Simulation summary

Compound	System	Functional	Result
clean anatase TiO2(101)	surface Ti atom (bonded to 5 O, and to Cl of the adsorbate; 0.7 Å below the adsorbate-free surface's top heavy atom; one of 2 alike) beside intact adsorbed TaCl5, coverage 0.86 per nm²	r²SCAN on r²SCAN+rVV10 geometries	ground-state Bader charge of Ti 2.28 e
clean TiN(100)	surface Ti atom (bonded to 5 N, and to Cl of the adsorbate; level with the adsorbate-free surface's top heavy atom; one of 4 alike) beside intact adsorbed WCl5, coverage 0.86 per nm²	r²SCAN on r²SCAN+rVV10 geometries	ground-state Bader charge of Ti 1.85 e; net Bader charge of the core-ionized titanium atom, core-hole charge included 1.47 e; Ti atomic spin moment (ground state) -0.08 μB; Ti local magnetic moment (spin part, with core hole) -0.34 μB